{"compound": "Pt3TeS4Se", "system": "I dopant on a S site (I_S) (site 1 of 2) in a sheet, site fraction 1/16", "method": "MS0", "remark": "doubtful: it includes the strain energy of another functional's geometry", "substitution energy [eV]": 1.0}
{"compound": "Sr3Pt4Al4", "space_group": "I-42m, no. 121", "system": "Ge dopant on an Al site (Ge_Al), site fraction 1/12", "method": "r²SCAN+SOC", "remark": "doubtful: it includes the strain energy of another functional's geometry", "substitution energy [eV]": 0.3}
{"compound": "Cs2CuAuCl6", "space_group": "I4/mmm, no. 139", "system": "O dopant on a Cl site (O_Cl) (next to 1 Au), site fraction 1/18", "method": "r²SCAN+D3(BJ)", "substitution energy [eV]": 1.4}
{"compound": "FrScSe2", "space_group": "P63/mmc, no. 194", "system": "Cs dopant on a Fr site (Cs_Fr), site fraction 1/8", "method": "PET-MAD-S 1.6 (machine-learned potential)", "substitution energy [eV]": -0.5}